When Co6Ge2Si in P-62m is calculated with PBEsol+DMFT, the maximum PM-phase persistent d-shell moment is 0.510 Bohr magnetons, the largest instantaneous d-shell magnetic moment is 1.475 Bohr magnetons and the quasiparticle mass enhancement factor m*/m$_b$ is 1.832.

We ran r²SCAN on the $\mathrm{Hf_{Pd}}^{0}$ defect in tetragonal HfPd$_2$In in #123 (32 atoms per supercell) and found that its density of states N(E) averaged over approximately E$_F$ ± 0.4 eV is 0.498 states/eV per atom.

We ran optB88-vdW on monoclinic ordered Ga$_{0.625}$Al$_{0.375}$Sb in #8 and found that its calculated E$_{gap}$ (HOMO-LUMO) is 0.054 eV.

We ran r²SCAN on a monoclinic CdZn$_2$O$_3$(010) slab in #9 (5.0 Å thick) and found that its conduction band minimum below the vacuum level is 4.18 eV.

When rhombohedral Ba$_3$Sc$_4$O$_9$ in #166 is calculated with HSE, the E$_{form}$ is -3.41 eV atom⁻¹.

When a nanosheet of HRhS$_2$ is calculated with GGA-PBEsol, the conduction band minimum below the vacuum level is 4.78 eV.

When a neutral Rh-on-Si antisite in NbRh5Si in P4/mmm (28-atom cell) is calculated with r²SCAN, the average nearest-neighbor outward relaxation at the defect site is 0.067 Å and the largest displacement magnitude among host-lattice atoms is 0.067 Å.

When rhombohedral TaNiSi in #166 is calculated with HSE12s, the calculated energy band gap is 0.00 eV.

We ran HSE on orthorhombic VCl$_2$I in #63 (remark: doubtful) and found that its calculated energy band gap is 1.36 eV.

We ran GGA-PBEsol on the (100) surface of BaIr2GaSn in P4/nmm (6.6 Å film) and found that its density of states N(E) averaged over approximately E$_F$ ± 0.2 eV is 0.605 states/eV per atom.

When the $\mathrm{Bi_{Sc}}$ defect (site 1 of 3) in rhombohedral Y$_3$Sc$_5$S$_8$ in #166 (substituted fraction x = 1/10) is calculated with AM05 (remark: doubtful: it includes the strain energy of another functional's geometry), the ΔE$_{sub}$ is 4.29 eV.

We ran GGA-PBEsol on In4Sb3P in P-43m and found that its atomic volume is 32.2 A^3/atom.

We ran r²SCAN on the $\mathrm{Ga_{Au}}$ defect (7-fold site) in monoclinic Au$_4$Sn$_2$Sb in #11 (substituted fraction x = 1/16) and found that its density of states N(E) averaged over approximately E$_F$ ± 0.4 eV is 0.421 states/eV per atom.

We ran PET-OMat-S (machine-learned potential) on monoclinic SrCa$_2$In$_2$As$_4$ in #12 and found that its E$_{form}$ is -0.78 eV atom⁻¹.

When the $\mathrm{S_{Si}}$ defect in hexagonal diamond silicon in #194 (substituted fraction x = 1/36) is calculated with r²SCAN, the cell parameter a is 3.845 Å, the lattice parameter c is 6.282 Å, the mean dopant–neighbour distance over the 4 closest atoms is 2.434 Å and the volume change per atom is -0.100 %.

When the (101) surface of RhPt4Al5 in P4/m (11.3 Å film) is calculated with r²SCAN, the density of states N(E) averaged over approximately E$_F$ ± 0.2 eV is 0.360 states/eV per atom.

We ran r²SCAN+rVV10 on a tetragonal LaCo$_2$P$_2$(100) slab in #129 (8.0 Å thick) and found that its spin polarisation in the vicinity of the Fermi level is 2.31 %.

When tetragonal LaZnAs$_2$ in #129 is calculated with r²SCAN (remark: doubtful), the density of states N(E) averaged over approximately E$_F$ ± 0.2 eV is 0.303 states/eV per atom.

We ran MS1 on a monoclinic K$_5$H$_3$F$_2$(010) slab in #12 (5.8 Å thick) and found that its ionization energy is 3.67 eV.

We ran mBEEF on an orthorhombic YPdGe$_2$(001) slab in #63 (6.4 Å thick) and found that its density of states N(E) averaged over approximately E$_F$ ± 0.2 eV is 0.662 states/eV per atom.

When a (001) film of FeRh2Al8 (about 11 Å thick (on the ordered crystal's own axes), with Si for the outermost Al) is calculated with GGA-PBEsol, the density of states N(E) averaged over approximately E$_F$ ± 0.2 eV is 0.464 states/eV per atom, the spin polarisation in the vicinity of the Fermi level is -7.59 % and the highest spin moment of any atom is 1.430 Bohr magnetons.

We ran HISS on a triclinic magnesium titanate(100) slab in #2 (20.1 Å thick) and found that its ionization energy is 7.21 eV.

We ran HSE on a monoclinic cesium plutonyl chloride(001) slab in #12 (17.7 Å thick) and found that its magnetic moment is 0.22 Bohr magnetons per atom.

When a nanosheet of ordered GeS$_{0.5}$Se$_{0.5}$ is calculated with DFT-LDA, the conduction band minimum below the vacuum level is 3.62 eV.